{"compound": "ZnAlSbTe", "space_group": "P3m1", "system": "wavelength: 248", "method": "HSE06 with independent particles, at long wavelengths", "long-wave refractive index by independent particles on HSE06's bands": 2.84, "long-wave birefringence by independent particles on HSE06's bands": 0.064}